Calculated properties

formula & space group & system & theory & remark & result \\
\hline
AgAlSeS & Cc & (010) surface, ending in S over Al & DFT (r2SCAN) & - & γ$_{surf}$ 0.51 J/m^2 \\
ordered Mg$_{0.25}$Cd$_{0.5}$Zn$_{0.25}$Se & I$\bar{4}$ & missing Cd atom (V$_\text{Cd}$), Wyckoff 2c, x = 0, y = 0.5, z = 0.25, in the chemical potential limit that most favors the defect & r²SCAN+rVV10 with HSE06 band edges & - & formation energy with the Fermi level at midgap 1.73 eV \\
monoclinic ZrO2 & P21/c & interstitial W & r²SCAN with HSE06 band edges & further charges may be stable & number of unpaired electrons (q = +6) 0.00; number of unpaired electrons (q = +5) 1; number of unpaired electrons (q = +4) 0.00; number of unpaired electrons (q = +3) 1; number of unpaired electrons (q = +2) 0.00; number of unpaired electrons (q = +1) 1 \\
ordered Mg$_{0.6}$Hg$_{0.4}$Se (1110) surface & I$\bar{4}$m2 & top layer Mg$_{3}$Hg$_{2}$Se$_{5}$, then Mg$_{3}$Hg$_{2}$Se$_{5}$ & r²SCAN+rVV10 & - & isotropic part of the surface stress tensor (positive for tension) 0.2 N/m \\
gallium antimonide & F$\bar{4}$3m & F interstitial migration, zinc-blende, -1 charge state & DFT (r2SCAN) & - & migration barrier in all three dimensions 0.68 eV \\
lithium yttrium tungstate (011) surface & P2/c & top layer a half-occupied layer of Li$_{2}$O$_{2}$, then O, from the bulk band edges & DFT (r2SCAN) & - & E$_{vac}$ − E$_{VBM}$ 7.99 eV \\
ordered LiTa$_{0.5}$Nb$_{0.5}$O$_{3}$ & R3 & substitutional W on the Ta site (W$_\text{Ta}$) & r²SCAN with HSE06 band edges & further charges may be stable & transition level ε(+1/0) measured from the VBM 4.17 eV; transition level ε(+1/0) measured down from the CBM 0.93 eV \\
bismuth indate & Pna2$_{1}$ & substitutional vanadium on the In site & r²SCAN with HSE06 band edges & - & ZPL of the conduction-band-to-defect transition (initial charge state +2) 2.21 eV; lattice reorganization energy λ (e⁻ capture, initial q = +2) 0.87 eV; ⟨ħω⟩ (e⁻ capture, initial q = +2) 68 meV; lower-bound Huang-Rhys factor for capture of an electron by the defect with charge +2 12.7; classical CC-diagram barrier to nonradiative electron trapping by a defect of charge +2 0.52 eV; peak emission energy E$_{em}$ for electron capture at charge +2 (if radiative) 1.35 eV \\
Sc$_{7}$GeS$_{5}$ (001) surface & Cmcm & top layer S, then Sc, S and Sc & DFT (r2SCAN) & - & workfunction 4.20 eV \\
Rb2Pd3Se4 & Fddd & Rb vacancy, in the growth that favours it most & r²SCAN+rVV10 with HSE06 band edges & - & formation energy with the Fermi level at midgap 0.30 eV \\
Y2NS & R-3m & (10-11) surface, ending in half a plane of N over Y & DFT (r2SCAN) & - & out-of-plane displacement of outer nitrogen atoms (positive away from the slab centre) -0.51 angstrom \\
Ba2CaMgAl2F14 & C2/c & (001) surface, ending in half a plane of Ca over F, from the bulk band edges & DFT (r2SCAN) & - & EA -0.31 eV \\
Ba8SrMg2 & C2/m & (51-1) surface, ending in Ba over Ba2Mg & DFT (r2SCAN) & - & isotropic part of the surface stress tensor (positive for tension) 0.1 N/m \\
ordered In$_{1.75}$Ga$_{0.25}$O$_{3}$ (21$\bar{1}$) surface & C2/c & top layer 3 O, then 2 O, from the bulk band edges & hybrid DFT (HSE06) & - & EA 4.86 eV \\
MgZr2O5 & Cmcm & (110) surface, ending in 2 O over O & DFT (r2SCAN) & - & γ$_{surf}$ 0.96 J/m^2 \\
Co$_{0.5}$Mg$_{0.5}$F$_{2}$ & P4$_{2}$/mnm & random substitutional alloy & hybrid DFT (HSE06) & - & calculated band gap 5.04 eV \\
Al$_{6}$Ge$_{5}$ & R$\bar{3}$c & Al interstitial migration, path: the easiest that leads in all three directions & r²SCAN on a learned potential's paths & The barrier in all three directions came out 0.08 eV below that of the easiest path, which can't be so. The two calculations differ in their size corrections or in the hops that they took to DFT, and both are that unsure & migration barrier E$_{m}$ for 3D percolation 0.25 eV \\
Ba2GaSn3 & Cm & (001) surface, ending in Sn over Ba & DFT (r2SCAN) & - & workfunction 3.28 eV \\
hexagonal boron nitride & - & pair made of a B antisite on the N site and interstitial H (B$_\text{N}$–H$_\text{i}$) & DFT (r2SCAN) & - & transition level ε(+1/0) measured from the VBM 0.43 eV; transition level ε(0/−1) measured from the VBM 2.31 eV \\
MnCo4Al5 & P4/mmm & (001) surface, ending in Al over Co, Al, Co, Al, Co, Al and Co & DFT (r2SCAN) & - & workfunction 3.63 eV \\
strontium germanate & P$\bar{1}$ & interstitial H (H$_\text{i}$) & r²SCAN with HSE06 band edges & further charges may be stable & transition level ε(+1/−1) measured from the VBM 3.98 eV; transition level ε(+1/−1) measured down from the CBM 1.27 eV \\
MgH$_{2}$Se$_{2}$O$_{8}$ (010) surface & P2$_{1}$/c & top layer a half-occupied layer of O, then Se, O, a half-occupied layer of O, O, H, Mg, H, O, 2 O, O, Se, Se, O, 2 O and O, from the bulk band edges & hybrid DFT (HSE06) & - & EA 5.36 eV \\
As$_{2}$SeS$_{2}$ (101) surface & P2$_{1}$/c & top layer a half-occupied layer of As$_{2}$S$_{2}$, then AsSeS & r²SCAN+rVV10 & - & isotropic part of the surface stress tensor (positive for tension) 0.1 N/m \\
ordered Hg$_{0.2}$Cd$_{0.8}$Se & P3m1 & missing Cd atom (V$_\text{Cd}$), Wyckoff position 1b at (1/3, 2/3, 0.1) & r²SCAN+rVV10 with HSE06 band edges & - & ZPL of the conduction-band-to-defect transition (initial charge state -1) 0.62 eV; lattice reorganization energy λ (e⁻ capture, initial q = -1) 0.28 eV; ⟨ħω⟩ (e⁻ capture, initial q = -1) 14 meV; classical CC-diagram barrier to nonradiative electron trapping by a defect of charge -1 0.10 eV; peak emission energy E$_{em}$ for electron capture at charge -1 (if radiative) 0.33 eV; emission bandwidth at 300 K for electron capture by a center of charge -1 0.29 eV \\
Na$_{2}$Ga$_{2}$GeO$_{6}$ & C2/m & substitutional Mg on the Ga site (Mg$_\text{Ga}$) & r²SCAN with HSE06 band edges & further charges may be stable & transition level ε(0/−1) measured from the VBM 1.56 eV; transition level ε(0/−1) measured down from the CBM 3.59 eV \\
RuSiP3O11 & R-3c & neutral Ru vacancy, Ru-rich & DFT (r2SCAN) & - & formation energy without structural relaxation 6.55 eV; change in total magnetic moment 0.1 μ_B \\
cobalt monoboride & Pnma & dilute solid solution of rhodium & DFT (r2SCAN) & it replaces Co & solution energy at the solubility limit 0.62 eV; volume difference relative to the pure host 4.8 Å³ per solute atom \\
wurtz-kesterite Ag$_{2}$ZnSiS$_{4}$ & - & substitutional P on the Si site (P$_\text{Si}$) & r²SCAN with HSE06 band edges & further charges may be stable & transition level ε(+1/−1) measured from the VBM 2.16 eV; transition level ε(+1/−1) measured down from the CBM 0.79 eV \\
AuGaS$_{2}$ & Cc & missing S atom (V$_\text{S}$), site at 0.26 0.17 0.77, multiplicity 4, Wyckoff letter a & r²SCAN with HSE06 band edges & further charges may be stable & zero-phonon line for hole capture in charge state -1 1.48 eV; Franck-Condon shift d$_{FC}$ for capture of a hole by a center of charge -1 0.37 eV; ⟨ħω⟩ (h⁺ capture, initial q = -1) 26 meV; lower bound to the Huang-Rhys S factor for hole capture at a centre in charge state -1 14.5; classical hole capture barrier (q = -1) 0.83 eV; PL peak position for radiative hole capture by the -1 charge state 1.11 eV \\
BaSi$_{6}$ON$_{8}$ & Imm2 & missing N atom (V$_\text{N}$), Wyckoff 4c, x = 0.23, y = 0, z = 0.44 & r²SCAN with HSE06 band edges & further charges may be stable & transition level ε(+1/0) measured from the VBM 3.71 eV; transition level ε(+1/0) measured down from the CBM 1.92 eV; transition level ε(0/−1) measured from the VBM 3.90 eV; transition level ε(0/−1) measured down from the CBM 1.73 eV; transition level ε(−1/−2) measured from the VBM 4.92 eV; transition level ε(−1/−2) measured down from the CBM 0.70 eV \\
bismuth triiodide & P$\bar{3}$1m & native Bi interstitial (Bi$_\text{i}$) & DD-RSH-CAM & further charges may be stable & transition level ε(+3/+1) measured from the VBM 1.93 eV; transition level ε(+3/+1) measured down from the CBM 1.35 eV; transition level ε(+1/−1) measured from the VBM 1.95 eV; transition level ε(+1/−1) measured down from the CBM 1.32 eV \\
delta-Pd2Al3 & P-3m1 & (10-10) surface, ending in half a plane of Al over PdAl & DFT (r2SCAN) & - & γ$_{surf}$ 1.57 J/m^2 \\